Simulation summary

clean Ag(111) single-crystal surface, ordered monolayer of the carboxylic acid C7H5F9O2 (R-COOH → RCOO* + ½ H2, R = 1H,1H,2H,2H-perfluorohexyl), areal density 3.47 nm⁻², 1-molecule supercell by BEEF-vdW on rev-vdW-DF2 geometries (remark: this kind of calculation missed its lab check; such changes were mostly too negative) => coating-induced work function change 1.62 eV
transition state for conversion of SiHI2N(CH3)2 and HI into SiI3N(CH3)2 and H2 by homogeneous vapor-phase protonolysis, via the spin-singlet route by ωB97X-D3(BJ) => imaginary frequency magnitude 707 cm⁻¹, d(Si–H) of the additional bond between the reactants 1.87 Å, Mayer bond order of the additional Si–H bond between the two reactants 0.20, net Hirshfeld charge on the first reactant moiety 0.24 e
TiSi2 (space group Fddd, No. 70), freestanding 0.87-nm-thick (111)-oriented thin film, a<b<c axis convention, 14 atomic layers, both sides ending in Si with the cut 0.28 Å above the next Si layer, ordered layer of adsorbed N (4.4 atoms/nm²) on the top surface, evaluated at 300 K for current along [1-10] by RPBE on rescaled r2SCAN geometries (remark: not checked against measurements) => ballistic conductance per unit width G/W 4.71 G₀/nm, specific ballistic conductance Gb/A 0.416 ×10¹⁵ S/m², (G_bal/A)/(G_bal/A)_bulk 0.678, ratio of electrical conductivity to that of the bulk for a common constant relaxation time 0.321
polar orthorhombic ZrO2 (space group Pca2₁), (011) film, εxx = εyy = -3%, lowest unconstrained switching pathway found, 32 f.u. switched by r2SCAN+rVV10 => transition-state cell volume normalised by the number of cation sites 33.20 Å3, calculated energy gap (at the transition state) 4.24 eV